DFT results

formula; space group; theory; calculated E_gap with SO coupling [eV]
ordered Hf0.5Zr0.5N; P6_3/mmc; DFT-HSE06; 0.00
Sr3In2Ge4; C2/m; DFT-HSE06; 0.00
antiperovskite Mn3SnN; -; DFT-r2SCAN; 0.00
La4AuGaN; Cmcm; DFT-r2SCAN; 0.00
AuF; Pnma; r2SCAN+rVV10; 0.00
Ca5Pd2Pt; I4/mcm; DFT-r2SCAN; 0.00
TaNb12Sn3; Pmmm; DFT-r2SCAN; 0.00
V3WIr4; Pmmm; DFT-r2SCAN; 0.00
Gd3Os4Ge13; Pm-3n; DFT-r2SCAN; 0.00
AgAuBi; P4/nmm; DFT-r2SCAN; 0.00
Ni2PtGe; I4/mcm; DFT-r2SCAN; 0.00
TlAm2F8; C2/m; DFT-r2SCAN; 0.00